Simulation summary

K2CdH4 in I4/mmm by PBEsol → bulk modulus B_0 25 GPa
K₂Li₂SrP₂ in No. 166 by MACE-MPA-0 (machine-learned potential) → bulk modulus B_0 17 GPa
Ti5Cu6Al in Immm by MACE-MPA-0 (machine-learned potential) → bulk modulus B_0 118 GPa
V₇Pt in No. 139 by MACE-MPA-0 (machine-learned potential) → bulk modulus B_0 212 GPa
Pt5Zn3 in R-3m by MACE-MPA-0 (machine-learned potential) → bulk modulus B_0 198 GPa
Ca₄Ni₄Cd in No. 12 by MACE-MPA-0 (machine-learned potential) → bulk modulus B_0 45 GPa
Sr4Rh3P in Pmm2 by r2SCAN → bulk modulus B_0 47 GPa
PbSi₅Ge₆ in No. 21 by PET-OMat-S (machine-learned potential) → bulk modulus B_0 62 GPa
CsLiIn₄Bi₂ in No. 156 by MACE-MPA-0 (machine-learned potential) → bulk modulus B_0 15 GPa
Lu₄InGaN₂ in No. 187, constrained to the Y₄InGaN₂ lattice by PBEsol → bulk modulus B_0 69 GPa
TaCuSi in No. 194 by SevenNet-0 (machine-learned potential) → bulk modulus B_0 207 GPa
RbLiZnTe₂ in No. 119 by PET-OMAD-S (machine-learned potential) → bulk modulus B_0 23 GPa
RbUF₆ in No. 148 by HSE06 → bulk modulus B_0 9 GPa
PdRu in No. 164 by PBEsol → bulk modulus B_0 261 GPa
Ga₂AlN₂P in No. 44 by r2SCAN → bulk modulus B_0 145 GPa
antiperovskite Sc₃InN in No. 221 by PET-OMat-S (machine-learned potential) → bulk modulus B_0 104 GPa
full-Heusler HfNi₂Sn by PBEsol → bulk modulus B_0 171 GPa
Re₃PtS₄Te₄ in No. 160 by MACE-MPA-0 (machine-learned potential) → bulk modulus B_0 44 GPa
BaPb₅ in No. 191 by PBEsol → bulk modulus B_0 38 GPa
V₂NbCu₃ in No. 123 by HSE06 → bulk modulus B_0 169 GPa
AgZnBi in C2/m by HSE06 → bulk modulus B_0 49 GPa
Ba₅Sr₃Ca₂Zn₂ in No. 107, I4mm atomic arrangement with 53% mixed pairs by PET-OMat-S (machine-learned potential) → bulk modulus B_0 12 GPa
LaGeNbO₆ in No. 163 by r2SCAN → bulk modulus B_0 152 GPa
ScPt₂Pb in No. 63 by PBEsol → bulk modulus B_0 118 GPa